Calculated properties

crystal & system & method & remark & quadrupole coupling C_Q of ¹⁷O [MHz] \\
\hline
a-InGaZnO4 at a low density of 5.53 g/cm³ & O atom (bonded to 4 In at 2.20 to 2.23 Å), sample 5, generated by quenching, no defect introduced & HSE06 on r2SCAN geometries & such values missed their lab check; a learned potential made the glass & -1.70 \\